Calculated properties

Q: What does r2SCAN meta-GGA give for La2YScS6 in P21/c (at 600 K)?
A: The κ_L along a is 0.84 W/m-K, the lattice thermal conductivity κ_l in the b direction is 1.1 W/m-K and the κ_ph ∥ c is 0.91 W/m-K.

Q: What does r2SCAN+U give for the manganese niobium oxide MnNb2O6 in #60 (for T = 300 K)?
A: The lattice thermal conductivity is 5.3 W/m-K, the isotopically pure lattice thermal conductivity is 5.3 W/m-K, the lattice thermal conductivity at a grain size of 100 nm is 3.9 W/m-K, the phonon thermal diffusivity D_ph is 2.0 mm²/s, the C_V/V is 2.67 MJ/(m³ K) and the specific-heat-weighted anharmonic phonon linewidth in percent of frequency is 1.9.

Q: What does r2SCAN+U give for BiMnSbO6 in P-31c (at 300 K)?
A: The κ_L along a is 6.3 W/m-K, the lattice thermal conductivity κ_l in the b direction is 6.3 W/m-K and the κ_ph ∥ c is 4.7 W/m-K.

Task: estimate the r2SCAN+rVV10 result for the lanthanum indium sulfide LaInS3 in #11 (for T = 300 K).
Answer: κ_L along a 2.3 W/m-K, lattice thermal conductivity κ_l in the b direction 3.3 W/m-K and κ_ph ∥ c 2.0 W/m-K

Task: estimate the r2SCAN meta-GGA result for the Rh-Sn compound RhSn2 in #64 (for T = 300 K) (remark: metallic, and in good metals electrons carry most of the heat; the lattice part leaves out scattering by electrons, so may be too high).
Answer: lattice thermal conductivity 3.8 W/m-K, isotopically pure lattice thermal conductivity 3.8 W/m-K, lattice thermal conductivity at a grain size of 100 nm 2.6 W/m-K, phonon thermal diffusivity D_ph 1.9 mm²/s, C_V/V 1.95 MJ/(m³ K) and specific-heat-weighted anharmonic phonon linewidth in percent of frequency 1.7

Task: estimate the r2SCAN+rVV10 result for the lanthanum copper tin selenide La3CuSnSe7 in #173 (for T = 600 K).
Answer: lattice thermal conductivity 0.72 W/m-K, isotopically pure lattice thermal conductivity 0.72 W/m-K, lattice thermal conductivity at a grain size of 100 nm 0.61 W/m-K, phonon thermal diffusivity D_ph 0.46 mm²/s, C_V/V 1.57 MJ/(m³ K) and specific-heat-weighted anharmonic phonon linewidth in percent of frequency 4.8

Task: estimate the r2SCAN meta-GGA result for CaYO(BO3) in Pnma (at 300 K).
Answer: κ_L along a 3.8 W/m-K, lattice thermal conductivity κ_l in the b direction 7.4 W/m-K and κ_ph ∥ c 4.3 W/m-K

Q: What does r2SCAN meta-GGA give for the zinc manganese aluminum sulfide Zn2MnAl3S8 in #166 (for T = 300 K) (remark: metallic, and in good metals electrons carry most of the heat; the lattice part leaves out scattering by electrons, so may be too high)?
A: The κ_L along a is 8.6 W/m-K, the lattice thermal conductivity κ_l in the b direction is 8.6 W/m-K and the κ_ph ∥ c is 8.7 W/m-K.

Task: estimate the r2SCAN meta-GGA result for Li2ZnGeO4 in #31 (for T = 300 K).
Answer: κ_L along a 23 W/m-K, lattice thermal conductivity κ_l in the b direction 11 W/m-K and κ_ph ∥ c 18 W/m-K

Task: estimate the r2SCAN+rVV10 result for the magnesium manganese gallium selenide MgMnGa4Se8 in #5 (for T = 600 K).
Answer: κ_L along a 2.5 W/m-K, lattice thermal conductivity κ_l in the b direction 3.6 W/m-K and κ_ph ∥ c 2.4 W/m-K

Q: What does r2SCAN+rVV10 give for the iridium sulfide IrS4 in #14 (for T = 300 K) (remark: metallic, and in good metals electrons carry most of the heat; the lattice part leaves out scattering by electrons, so may be too high)?
A: The κ_L along a is 6.2 W/m-K, the lattice thermal conductivity κ_l in the b direction is 18 W/m-K and the κ_ph ∥ c is 21 W/m-K.

Q: What does r2SCAN+U give for the chromium tin vanadium oxide CrSnVO6 in #102 (for T = 600 K)?
A: The κ_L along a is 4.0 W/m-K, the lattice thermal conductivity κ_l in the b direction is 4.0 W/m-K and the κ_ph ∥ c is 4.3 W/m-K.

Task: estimate the r2SCAN+U result for Mn3Fe2Ge3O12 in #230 (for T = 300 K).
Answer: lattice thermal conductivity 1.5 W/m-K, isotopically pure lattice thermal conductivity 1.6 W/m-K, lattice thermal conductivity at a grain size of 100 nm 1.5 W/m-K, phonon thermal diffusivity D_ph 0.52 mm²/s, C_V/V 2.86 MJ/(m³ K) and specific-heat-weighted anharmonic phonon linewidth in percent of frequency 7.4

Q: What does r2SCAN+U give for the barium dysprosium manganese oxide BaDy2MnO5 in #62 (for T = 300 K)?
A: The κ_L along a is 3.1 W/m-K, the lattice thermal conductivity κ_l in the b direction is 3.8 W/m-K and the κ_ph ∥ c is 3.1 W/m-K.

Q: What does r2SCAN+U give for Ca2MnWO6 in R3 (at 300 K)?
A: The lattice thermal conductivity is 3.8 W/m-K, the isotopically pure lattice thermal conductivity is 3.8 W/m-K, the lattice thermal conductivity at a grain size of 100 nm is 2.8 W/m-K, the phonon thermal diffusivity D_ph is 1.4 mm²/s, the C_V/V is 2.65 MJ/(m³ K) and the specific-heat-weighted anharmonic phonon linewidth in percent of frequency is 3.3.

Task: estimate the r2SCAN+rVV10 result for YPSe2S2 in #2 (for T = 300 K).
Answer: lattice thermal conductivity 2.0 W/m-K, isotopically pure lattice thermal conductivity 2.0 W/m-K, lattice thermal conductivity at a grain size of 100 nm 1.4 W/m-K, phonon thermal diffusivity D_ph 1.4 mm²/s, C_V/V 1.43 MJ/(m³ K) and specific-heat-weighted anharmonic phonon linewidth in percent of frequency 1.9

Task: estimate the r2SCAN+rVV10 result for the potassium cerium selenide KCeSe4 in #125 (for T = 300 K).
Answer: κ_L along a 2.6 W/m-K, lattice thermal conductivity κ_l in the b direction 2.6 W/m-K and κ_ph ∥ c 0.85 W/m-K

Q: What does r2SCAN+U give for ZnMnO(PO4) in C2/c (at 300 K)?
A: The lattice thermal conductivity is 1.9 W/m-K, the isotopically pure lattice thermal conductivity is 1.9 W/m-K, the lattice thermal conductivity at a grain size of 100 nm is 1.8 W/m-K, the phonon thermal diffusivity D_ph is 0.76 mm²/s, the C_V/V is 2.53 MJ/(m³ K) and the specific-heat-weighted anharmonic phonon linewidth in percent of frequency is 5.8.

Task: estimate the r2SCAN meta-GGA result for the magnesium aluminum nitride Mg3Al2N4 in #15 (for T = 300 K).
Answer: κ_L along a 8.5 W/m-K, lattice thermal conductivity κ_l in the b direction 8.9 W/m-K and κ_ph ∥ c 10 W/m-K

Q: What does r2SCAN meta-GGA give for SrZnPF in P4/nmm (at 300 K)?
A: The κ_L along a is 6.8 W/m-K, the lattice thermal conductivity κ_l in the b direction is 6.8 W/m-K and the κ_ph ∥ c is 4.5 W/m-K.

Q: What does r2SCAN+rVV10 give for the strontium calcium telluride Sr2CaTe3 in #71 (for T = 600 K)?
A: The lattice thermal conductivity is 3.3 W/m-K, the isotopically pure lattice thermal conductivity is 3.3 W/m-K, the lattice thermal conductivity at a grain size of 100 nm is 2.4 W/m-K, the phonon thermal diffusivity D_ph is 2.8 mm²/s, the C_V/V is 1.16 MJ/(m³ K) and the specific-heat-weighted anharmonic phonon linewidth in percent of frequency is 3.0.

Q: What does r2SCAN+U give for the tantalum vanadium oxide TaVO4 in #14 (for T = 600 K)?
A: The lattice thermal conductivity is 5.4 W/m-K, the isotopically pure lattice thermal conductivity is 5.4 W/m-K, the lattice thermal conductivity at a grain size of 100 nm is 4.7 W/m-K, the phonon thermal diffusivity D_ph is 1.6 mm²/s, the C_V/V is 3.43 MJ/(m³ K) and the specific-heat-weighted anharmonic phonon linewidth in percent of frequency is 4.7.

Q: What does r2SCAN+rVV10 give for B2S2O9 in #5 (for T = 300 K)?
A: The lattice thermal conductivity is 12 W/m-K, the isotopically pure lattice thermal conductivity is 12 W/m-K, the lattice thermal conductivity at a grain size of 100 nm is 9.1 W/m-K, the phonon thermal diffusivity D_ph is 5.7 mm²/s, the C_V/V is 2.12 MJ/(m³ K) and the specific-heat-weighted anharmonic phonon linewidth in percent of frequency is 0.87.

Task: estimate the r2SCAN meta-GGA result for PdAuTeO6 in #15 (for T = 300 K).
Answer: lattice thermal conductivity 11 W/m-K, isotopically pure lattice thermal conductivity 11 W/m-K, lattice thermal conductivity at a grain size of 100 nm 6.6 W/m-K, phonon thermal diffusivity D_ph 4.5 mm²/s, C_V/V 2.50 MJ/(m³ K) and specific-heat-weighted anharmonic phonon linewidth in percent of frequency 0.84